compound  symmetry  system  theory  result
GdPtTl  Pnma  -  PBE+U  formation energy -0.71 eV atom⁻¹
Al2InN3  Cmc21  -  PW91  calculated band gap 2.26 eV
chalcopyrite CuBS2  -  -2.4% biaxial strain in the (001) plane  GLLB-SC  hole effective mass (harmonic mean over directions) 0.702 m0
PtSe2  -  two-dimensional structure  DFT-HSE06  ionization energy 6.19 eV
Au3Ni  Pm-3m  on the lattice of Pt3Ni  DFT-PBE  incompressibility 277 GPa
SrPbRu2O6  I-42m  +1% biaxial strain in the (001) plane, other dimensions held  MACE-MPA-0 (machine-learned potential)  strain-induced change in total energy 2.506 meV atom⁻¹; mean in-plane normal stress in the tension-positive convention 3.088 GPa
LaH2F  P6/mmm  -  DFT-PBEsol  mean atomic volume 17.1 Å³/atom
InGaP2  P3m1  +4.5% biaxial strain in the (0001) plane  DFT-r2SCAN  softest optical mode frequency at q = 0 (negative if unstable) 49.58 1/cm
TiSi4C5  R3m  +2.4% biaxial strain in the (11-20) plane, other dimensions held  GFN1-xTB (tight binding)  calculated direct band gap 0.787 eV
BaSb2  C2/m  -  SCAN  calculated band gap 0.00 eV
Al3As2Sb  I-4m2  +0.75% uniaxial strain along [001]  DFT-r2SCAN  a-axis lattice constant 4.126 Å; lattice constant c 17.64 Å; ρ 3.899 g cm⁻³; average nearest-neighbour interatomic distance 2.511 Å; shortest Sb–neighbor distance in the first coordination shell 2.626 Å; maximum first-shell bond length around antimony 2.626 Å
SnGeSi5C5  Cm  +2% biaxial strain in the (001) plane, other dimensions held  DFT-r2SCAN  average nearest-neighbour interatomic distance 1.874 Å; shortest Si–neighbor distance in the first coordination shell 1.762 Å; maximum first-shell bond length around silicon 1.949 Å